DFT results

Rh on Mo's site in amorphous MoN, mean over sites by DFT-r2SCAN (remark: not checked against measurements; a learned potential made the glass; only 2 sites gave a value; sites were chosen for an easy hop of the host's atom) → Eb(solute–V_Mo), neighbouring pair, positive for attraction 0.15 eV, activation energy of the vacancy hop relative to that of Mo itself (difference in barriers minus vacancy binding) -0.77 eV